Interstitial Ru in 2H-WS2 (P63/mmc) was studied in DFT-HSE06 (remark: a lower state may be missing; this method missed its lab check on levels), where its zero phonon line (hole capture at charge -1) equals 0.96 eV, its relaxation energy (hole capture at charge -1) equals 0.11 eV, its mean phonon energy (hole capture at charge -1) equals 43 meV, its lower bound on the Huang Rhys factor (hole capture at charge -1) equals 2.6, its classical barrier to nonradiative capture (hole capture at charge -1) equals 1.63 eV and its emission peak if radiative (hole capture at charge -1) equals 0.85 eV. Interstitial Ta in zinc-blende AlP (F-43m) was studied in DFT-HSE06 (remark: a lower state may be missing; this method missed its lab check on levels), where its zero phonon line (hole capture at charge +1) equals 1.31 eV, its relaxation energy (hole capture at charge +1) equals 0.19 eV, its mean phonon energy (hole capture at charge +1) equals 47 meV, its lower bound on the Huang Rhys factor (hole capture at charge +1) equals 4.0, its classical barrier to nonradiative capture (hole capture at charge +1) equals 1.68 eV and its emission peak if radiative (hole capture at charge +1) equals 1.12 eV. Within r2SCAN+rVV10 with HSE06 band edges, interstitial W in 1T-HfS2 (P-3m1) (remark: a lower state may be missing) is found to have a zero phonon line (electron capture at charge +3) of 1.05 eV, a relaxation energy (electron capture at charge +3) of 0.31 eV, a mean phonon energy (electron capture at charge +3) of 21 meV, a lower bound on the Huang Rhys factor (electron capture at charge +3) of 14.8, a classical barrier to nonradiative capture (electron capture at charge +3) of 0.44 eV and an emission width at 300 K (electron capture at charge +3) of 0.31 eV. Within DD-RSH-CAM, the Ca_Si defect in β-silicon nitride is found to have a zero phonon line (electron capture at charge -1) of 4.45 eV, a relaxation energy (electron capture at charge -1) of 1.62 eV, an emission peak if radiative (electron capture at charge -1) of 2.83 eV and an emission width at 300 K (electron capture at charge -1) of 0.89 eV. Within DFT-HSE06, interstitial Na in ScAl7N8 (Cm) (an ordered alloy) (remark: a lower state may be missing; the carriers may be the host's own; this method missed its lab check on levels) is found to have a zero phonon line (hole capture at charge 0) of 5.00 eV, a relaxation energy (hole capture at charge 0) of 1.14 eV, a mean phonon energy (hole capture at charge 0) of 69 meV, a lower bound on the Huang Rhys factor (hole capture at charge 0) of 16.7, a classical barrier to nonradiative capture (hole capture at charge 0) of 3.25 eV and an emission peak if radiative (hole capture at charge 0) of 3.86 eV. The Coᵢ defect in greenockite (cadmium(II) sulfide) was studied in DFT-HSE06 (remark: a lower state may be missing; this method missed its lab check on levels), where its zero phonon line (electron capture at charge +2) equals 1.24 eV, its relaxation energy (electron capture at charge +2) equals 0.51 eV, its emission peak if radiative (electron capture at charge +2) equals 0.73 eV and its emission width at 300 K (electron capture at charge +2) equals 0.40 eV. Within r2SCAN with HSE06 band edges + a polaron self-interaction correction, the Taᵢ defect in cubic strontium titanium oxide (remark: a lower state may be missing; an unsure finite-size correction) is found to have a zero phonon line (hole capture at charge +4) of 3.16 eV, a relaxation energy (hole capture at charge +4) of 0.85 eV, a mean phonon energy (hole capture at charge +4) of 75 meV, a lower bound on the Huang Rhys factor (hole capture at charge +4) of 11.2, a classical barrier to nonradiative capture (hole capture at charge +4) of 1.57 eV and an emission width at 300 K (hole capture at charge +4) of 0.63 eV. Within r2SCAN with HSE06 band edges, the Nᵢ defect in β-gallia (remark: a lower state may be missing) is found to have a zero phonon line (hole capture at charge 0) of 2.15 eV, a relaxation energy (hole capture at charge 0) of 1.14 eV, a mean phonon energy (hole capture at charge 0) of 71 meV, a lower bound on the Huang Rhys factor (hole capture at charge 0) of 15.9, a classical barrier to nonradiative capture (hole capture at charge 0) of 0.22 eV and an emission width at 300 K (hole capture at charge 0) of 0.72 eV. The Li_Zr defect in m-zirconium oxide was studied in r2SCAN with HSE06 band edges (remark: a charge may not be stable), where its zero phonon line (electron capture at charge 0) equals 3.74 eV, its relaxation energy (electron capture at charge 0) equals 1.28 eV, its mean phonon energy (electron capture at charge 0) equals 80 meV, its lower bound on the Huang Rhys factor (electron capture at charge 0) equals 16.0, its classical barrier to nonradiative capture (electron capture at charge 0) equals 1.17 eV and its emission width at 300 K (electron capture at charge 0) equals 0.79 eV. Within DD-RSH-CAM, the I_Ge defect in GeSi₃ (#115) (alloy with ordered site occupancies) (remark: a charge may not be stable; this method missed its lab check on levels) is found to have a zero phonon line (electron capture at charge +2) of 0.68 eV, a relaxation energy (electron capture at charge +2) of 0.04 eV, an emission peak if radiative (electron capture at charge +2) of 0.64 eV and an emission width at 300 K (electron capture at charge +2) of 0.10 eV. The Ruᵢ defect in ceria (cerium(IV) oxide) (#225) was studied in DD-RSH-CAM (remark: a lower state may be missing; this method missed its lab check on levels), where its zero phonon line (hole capture at charge +2) equals 2.64 eV, its relaxation energy (hole capture at charge +2) equals 0.78 eV, its mean phonon energy (hole capture at charge +2) equals 62 meV, its lower bound on the Huang Rhys factor (hole capture at charge +2) equals 12.5, its classical barrier to nonradiative capture (hole capture at charge +2) equals 1.11 eV and its emission peak if radiative (hole capture at charge +2) equals 1.86 eV. Within DD-RSH-CAM, the Feᵢ defect in sapphire (aluminium oxide) (remark: a lower state may be missing; this method missed its lab check on levels) is found to have a zero phonon line (electron capture at charge +3) of 6.73 eV, a relaxation energy (electron capture at charge +3) of 1.37 eV, a mean phonon energy (electron capture at charge +3) of 93 meV, a lower bound on the Huang Rhys factor (electron capture at charge +3) of 14.6, a classical barrier to nonradiative capture (electron capture at charge +3) of 5.26 eV and an emission peak if radiative (electron capture at charge +3) of 5.36 eV. Au on Al's site in zinc-blende AlAs (F-43m) was studied in r2SCAN with HSE06 band edges, where its zero phonon line (electron capture at charge 0) equals 1.17 eV, its relaxation energy (electron capture at charge 0) equals 0.20 eV, its mean phonon energy (electron capture at charge 0) equals 34 meV, its lower bound on the Huang Rhys factor (electron capture at charge 0) equals 5.9, its classical barrier to nonradiative capture (electron capture at charge 0) equals 1.18 eV and its emission width at 300 K (electron capture at charge 0) equals 0.26 eV. The Co_B defect in zinc-blende boron phosphide was studied in r2SCAN with HSE06 band edges (remark: this method missed its lab check on levels), where its zero phonon line (electron capture at charge +1) equals 1.22 eV. The C_Se defect in 2H-molybdenum diselenide was studied in DFT-HSE06, where its zero phonon line (hole capture at charge -1) equals 0.82 eV, its relaxation energy (hole capture at charge -1) equals 0.07 eV, its emission peak if radiative (hole capture at charge -1) equals 0.75 eV and its emission width at 300 K (hole capture at charge -1) equals 0.14 eV. Within DFT-HSE06, the Bi_S defect in molybdenite (molybdenum(IV) sulfide) (#194) (remark: not checked against measurements) is found to have a zero phonon line (electron capture at charge 0) of 1.24 eV, a relaxation energy (electron capture at charge 0) of 0.09 eV, a mean phonon energy (electron capture at charge 0) of 25 meV, a lower bound on the Huang Rhys factor (electron capture at charge 0) of 3.7, a classical barrier to nonradiative capture (electron capture at charge 0) of 3.51 eV and an emission peak if radiative (electron capture at charge 0) of 1.15 eV.